First-principles data

compound	symmetry	method	remark	result
hexagonal URuGa	P-62m	DFT-r2SCAN	-	magnetic moment per atom 0.68 μ_B/atom
Rb4RhO4	I4/m	r2SCAN shifted to the HSE06 gap	-	long-wavelength refractive index 1.94; ε∞ 3.76; RI at 589 nm 2.06; optical anisotropy Δn in the long-wavelength limit 0.332; birefringence (λ = 589 nm) 0.434; photon energy at which the direct absorption coefficient reaches 1 μm⁻¹ 2.70 eV
lautite (CuAsS)	-	DFT-HSE06	-	theoretical Eg 0.58 eV
InSn2Bi	R3m	r2SCAN+rVV10	-	spectral position of the reflectivity minimum 480 nm; minimum reflectance of the dip 72 %
hexagonal Hf6MnSb2	P-62m	DFT-r2SCAN	-	maximum sphere-projected spin moment 2.65 Bohr magnetons
cubic Na3AcO3	Pm-3m	DFT-r2SCAN	-	electron effective mass for density of states calculations 0.39 m₀; CB effective density of states at 300 K 6.2e+18 per cm³; energy separation between the two lowest conduction bands 4.46 eV; hole effective mass mp* 0.75 m₀; density of states effective mass of holes 15 m₀; hole effective density of states (Nv) at 300 K 1.5e+21 per cm³
Rb4Ce3TbS8	R-3m	r2SCAN+rVV10	-	energy above the convex hull 4 meV/atom; density ρ 4.21 g/cm³; net magnetic moment excluding Tb 4f moments 0.00 μB per formula unit
monoclinic Y6Rh2C	P2_1/c	DFT-r2SCAN	-	Y 4d PDOS at EF (states/eV/Y atom) 0.69; Rh 4d PDOS at EF (states/eV/Rh atom) 0.23; C 2p PDOS at EF (states/eV/C atom) 0.15
tetragonal Ni2VSe4	P-42m	r2SCAN+rVV10	metallic, and in good metals electrons carry most of the heat	ratio of bulk modulus to shear modulus 2.00; longitudinal speed of sound 2.96 km s⁻¹; shear wave velocity 1.62 km s⁻¹; Debye-averaged speed of sound 1.81 km s⁻¹; Debye characteristic temperature 191 K; κ_min 0.43 W/m·K
orthorhombic MnTe2 (manganese ditelluride)	Pnnm	DFT-r2SCAN	-	Mn 3d PDOS at EF (states/eV/Mn atom) 0.12; Te 5s PDOS at EF (states/eV/Te atom) 0.007; Te 5p PDOS at EF (states/eV/Te atom) 0.14
TaNi3Zn2	P4/mmm	DFT-r2SCAN	-	Ta 5d electron count per atom (filled states) 4.2; centroid of the occupied Ta 5d PDOS (EF = 0) -2.72 eV; Ni 3d electron count per atom (filled states) 9.0; centroid of the occupied Ni 3d PDOS (EF = 0) -2.09 eV; Zn 3d electron count per atom (filled states) 10; centroid of the occupied Zn 3d PDOS (EF = 0) -7.50 eV
monoclinic Sr3Ni4Ir2	C2/m	DFT-r2SCAN	-	plasma energy ħω_p 2.26 eV; RMS Fermi velocity 2.71 ×10⁵ m/s; resistivity–mean free path product (ρλ) 31.5 ×10⁻¹⁶ Ω m²; lowest free-carrier plasma energy 0.77 eV; maximum Drude plasma frequency 3.57 eV; product of resistivity and electron mean free path along the most favourable axis 13.5 ×10⁻¹⁶ Ω m²